Computed values

formula & symmetry & system & method & remark & ΔE$_{sub}$ [eV] \\
\hline
Ti$_2$GaN MAX phase & - & Nb dopant on a Ti site, 1/16 substitution & DFT-r2SCAN & - & 1.00 \\
Sc$_3$Se$_2$ & Pnma & W dopant on a Sc site (site 2 of 3), 1/24 substitution & DFT-HSE06 & doubtful: it includes the strain energy of another functional's geometry & 3.45 \\